Computed values

| Crystal | Space group | Functional | E$_{exf}$ (RPA) [meV Å⁻²] |
|---|---|---|---|
| monoclinic WRe$_3$ON$_7$H$_4$ | Pm, #6 | the RPA on parting layers (on PBEsol's orbitals, with r2SCAN+rVV10's spacing and relaxation) | 110.1 |
| VSbO4 | C2/c | the RPA on parting layers (on PBEsol's orbitals, with r2SCAN+rVV10's spacing and relaxation) | 30.1 |
| chalcostibite CuSbS$_2$ | Pnma, #62 | the RPA on parting layers (on PBEsol's orbitals, with r2SCAN+D4's spacing and relaxation) | 49.3 |
| hexagonal TlSbO$_3$ | P6$_3$22, #182 | the RPA on parting layers (on PBEsol's orbitals, with r2SCAN+rVV10's spacing and relaxation) | 10.7 |
| orthorhombic LiZn$_2$O$_2$(OH) | Cmc2$_1$, #36 | the RPA on parting layers (on PBEsol's orbitals, with r2SCAN+D4's spacing and relaxation) | 19.5 |
| rhombohedral TaN$_2$H | R3m, #160 | the RPA on parting layers (on PBEsol's orbitals, with r2SCAN+rVV10's spacing and relaxation) | 35.3 |
| monoclinic AlMo$_3$Si$_2$ON$_8$H$_3$ | Cm, #8 | the RPA on parting layers (on PBEsol's orbitals, with r2SCAN+D4's spacing and relaxation) | 24.4 |
| monoclinic Li$_2$VO$_3$(OH) | P2$_1$, #4 | the RPA on parting layers (on PBEsol's orbitals, with r2SCAN+rVV10's spacing and relaxation) | 25.8 |